Computed values

Q: What does PET-MAD-S 1.6 (machine-learned potential) give for monoclinic Zn$_2$WO$_4$ [No. 15] (remark: without LO-TO splitting)?
A: The highest-frequency Γ mode without LO–TO splitting is 839 1/cm.

Task: estimate the SevenNet-0 (machine-learned potential) result for the (010) surface plane of monoclinic NbMoAl$_6$ [No. 12] (9.7 Å thin film).
Answer: specific surface energy 1.37 J/m^2

Task: estimate the hybrid DFT (HSE06) result for the (11-20) surface of SrSbAsO6 [P312] (7.7 Å film).
Answer: mean NN distance 1.876 Å, slab thickness between the outermost nuclei 7.125 Å and smallest interatomic separation 1.645 Å

Task: estimate the DFT-PBEsol result for the (100) surface of AgCd2GaSe4 [I-42m] (6.0 Å film).
Answer: specific surface energy 0.55 J/m^2

Q: What does DFT (LDA) give for orthorhombic Sn$_3$ZnO$_4$ [No. 38]?
A: The electron band mass is 0.58 m₀.

Task: estimate the hybrid DFT (HSE06) result for triclinic Cu$_2$ZnSnS$_3$Se [No. 1].
Answer: theoretical widest gap in the density of states around E$_F$ 1.285 eV and theoretical energy gap between occupied and unoccupied states 1.285 eV

Q: What does DFT (r2SCAN) give for the (001) surface plane of B19 WIr (9.6 Å thin film)?
A: The mean NN distance is 2.701 Å, the slab thickness between the outermost nuclei is 7.792 Å and the smallest interatomic separation is 2.683 Å.

Task: estimate the DFT (LDA) result for orthorhombic ordered Si$_{0.5}$Ge$_{0.5}$ [No. 69].
Answer: mean atomic volume 22.1 Å³ per atom

Q: What does r²SCAN+SOC give for Sn substituting for As in TaNbCAs [P-3m1] (1 in 8)?
A: The DOS within ~0.4 eV of E$_F$ is 0.322 states/eV per atom.

Task: estimate the DFT (r2SCAN) result for the (110) surface of Pd2Au6Al [C2/m] (11.6 Å film).
Answer: DOS within ~0.2 eV of E$_F$ 0.335 states/eV per atom

Q: What does r²SCAN+SOC give for Zn substituting for Cu (next to 8 Al, 1 Cu and 5 Ir) in Ir2Ni3Cu3Al8 [P4mm] (1 in 6)?
A: The DOS within ~0.4 eV of E$_F$ is 0.326 states/eV per atom.

Task: estimate the DFT (r2SCAN) result for tetragonal ordered Ge$_{0.125}$Si$_{0.875}$ [No. 115].
Answer: unit-cell edge length a 3.870 Å and c-axis length 10.92 Å